NbV$_{5}$W$_{4}$(110) surface (space group P4/mmm, no. 123) (8.6 Å thick) was studied in DFT (PBEsol), where its density of states within about 0.2 eV of the Fermi level equals 1.049 states/eV per atom. Within r²SCAN+SOC, Sn$_{3}$As$_{2}$S$_{6}$(10$\bar{1}$1) surface (space group P$\bar{3}$, no. 147) (4.4 Å thick) (remark: doubtful: it includes the strain energy of another functional's geometry) is found to have a surface energy of 0.18 J/m². Within DD-RSH-CAM, a neutral vacancy on the zinc sublattice (V$_{\mathrm{Zn}}$) (site 1 of 4) in Mg$_{3}$CdZn$_{4}$O$_{8}$ (space group P3m1, no. 156) (simulation box of 48 atoms) (remark: doubtful) is found to have a net spin moment of the cell of 2 μB. The neutral hydrogen interstitial (H$_{\mathrm{i}}$) in SnGe (space group Cm, no. 8) (simulation box of 36 atoms) was studied in r2SCAN meta-GGA, where its density of states within about 0.4 eV of the Fermi level equals 0.143 states/eV per atom. Within r²SCAN+SOC, a neutral magnesium-on-gold antisite (Mg$_{\mathrm{Au}}$) in MgScAu$_{2}$ (space group Fm$\bar{3}$m, no. 225) (64-atom supercell, referenced to the pure elements) (remark: doubtful: it includes the strain energy of another functional's geometry) is found to have a defect formation energy of 1.14 eV. A silver dopant on a copper site (Ag$_{\mathrm{Cu}}$) (site 5 of 5) in Sc$_{5}$Cu$_{5}$O$_{13}$ (space group P1, no. 1) (on 1 of 10 sublattice sites) was studied in PBEsol+DMFT, where its largest lasting moment of a d shell in the paramagnet equals 0.791 μB and its largest instantaneous moment of a d shell equals 0.954 μB. A neutral Ga vacancy (4-fold site) in La2CuZn4Ga3 (space group P-4m2) (30-atom cell, from the pure elements) was studied in PET-MAD-S 1.6 (machine-learned potential), where its defect formation energy equals 1.36 eV. A zinc dopant on an aluminum site (Zn$_{\mathrm{Al}}$) in BiAlB$_{2}$O$_{6}$ (space group C2, no. 5) (on 1 of 4 sublattice sites) was studied in DFT (PBEsol), where its net spin moment of the cell equals 1 μB and its largest spin moment on one atom equals 0.169 μB. Within PBEsol+DMFT, a tin dopant on an iron site (Sn$_{\mathrm{Fe}}$) (next to 4 Fe and 4 Ge) in D03 Fe$_{3}$Ge (on 1 of 24 sublattice sites) is found to have a largest lasting moment of a d shell in the paramagnet of 2.428 μB and a largest instantaneous moment of a d shell of 2.661 μB. Al$_{4}$SeS$_{3}$Te$_{2}$ (space group Cm, no. 8) was studied in r2SCAN meta-GGA, where its mean distance from Se to its 3 nearest neighbours equals 2.428 Å and its mean distance from S to its 3 nearest neighbours equals 2.302 Å. Within vdW-DF3-opt2, a neutral vacancy on the zinc sublattice (V$_{\mathrm{Zn}}$) (site 5 of 5) in Zn$_{5}$Se$_{3}$Te$_{2}$ (space group R3m, no. 160) (40-atom supercell, referenced to the pure elements) (remark: doubtful: it includes the strain energy of another functional's geometry) is found to have a defect formation energy of 2.30 eV. Within WC, Ca$_{3}$Au$_{2}$AgIn$_{3}$(10$\bar{1}$0) surface (space group P$\bar{6}$2m, no. 189) (13.7 Å thick) is found to have a work function of 2.61 eV.